Calculated properties

substitutional H on an O site in amorphous gallium tin oxide (Ga/Sn = 1/1), site average by r2SCAN + transition-state theory (remark: a learned potential made the glass; not checked against measurements) → lg(k/s⁻¹) at 100 °C of the lowest-barrier reaction turning metal-bound H into hydroxyl, q = +1 -0.9, lg(k/s⁻¹) at 250 °C of the lowest-barrier reaction turning metal-bound H into hydroxyl, q = +1 3.0, lg(k/s⁻¹) at 400 °C of the lowest-barrier reaction turning metal-bound H into hydroxyl, q = +1 5.2
interstitial O2 molecule in amorphous In-Ga-Zn oxide (In:Ga:Zn = 1:3:6), averaged over sites neighbouring voids by HISS + transition-state theory with r2SCAN prefactors (remark: a learned potential made the glass; not checked against measurements; only 4 of 8 sites gave a value; it may sooner change its charge at most sites; a lower hop is often missed; one hop doesn't show how mobile it is) → log₁₀(k/s⁻¹) of the lowest-barrier O2 migration hop at 100 °C, q = 0 -15.7, log₁₀(k/s⁻¹) of the lowest-barrier O2 migration hop at 250 °C, q = 0 -8.0, log₁₀(k/s⁻¹) of the lowest-barrier O2 migration hop at 400 °C, q = 0 -3.7